Simulation summary

inverse Heusler SnNiMn2 | DFT-LDA | twist of the spin spiral, by the generalised Bloch theorem 0 ° per nm